When an O atom (neighbours Ga at 1.84 Å (which has 3 O), Ga at 1.85 Å (4 O), Zn at 2.13 Å (4 O); 3.4 Å from the defect) at an O vacancy holding one H (charge 0; as H on metal; the missing O was bonded to 2 Ga and 1 Zn; nearest metals Zn at 1.6 Å, Ga at 1.9 Å, Ga at 2.7 Å, Zn at 2.8 Å and Zn at 3.6 Å) in amorphous InGaZnO4 of low density (5.24 g/cm³) is calculated with HSE06 on r²SCAN geometries (remark: a learned potential made the glass; this form is never the stable one in HSE06), the s-orbital spin population in the atom's PAW sphere is 0.005 electrons and the p-orbital spin population in the atom's PAW sphere is 0.053 electrons.

When an O atom (neighbours Ga at 1.90 Å (which has 3 O), Ga at 1.93 Å (5 O), Zn at 2.12 Å (4 O), Ga at 2.14 Å (5 O); 3.04 Å from the defect) at an O vacancy holding one H (charge 0; as H on metal; the missing O was bonded to 2 Ga and 2 Zn; nearest metals Ga at 1.8 Å, Ga at 2.0 Å, Zn at 2.1 Å, Zn at 2.7 Å and Zn at 2.8 Å) in amorphous Ga-Zn-O with Ga:Zn = 2:1 is calculated with r²SCAN (remark: a learned potential made the glass; this form is never the stable one in HSE06), the s-orbital spin population in the atom's PAW sphere is 0.009 electrons and the p-orbital spin population in the atom's PAW sphere is 0.064 electrons.

When a Ga atom (neighbours O at 1.80, 1.83, 1.88 and 1.89 Å; nearest metal Ga at 3.07 Å; 4.41 Å from the defect) at an O vacancy with one H 2.3 Å away (charge 0; as H on metal; the missing O was bonded to 3 Ga; the metals nearest to the vacant site are Ga at 1.6 Å, Ga at 1.7 Å, Ga at 1.9 Å, Zn at 3.2 Å and Ga at 3.3 Å) in amorphous Ga-Zn-O with Ga:Zn = 5:1 is calculated with r²SCAN (remark: a learned potential made the glass; this form is never the stable one in HSE06), the s-orbital spin population in the atom's PAW sphere is 0.011 electrons, the p-orbital spin population in the atom's PAW sphere is 0.011 electrons and the d contribution to the atomic spin moment inside the PAW sphere is 0.002 electrons.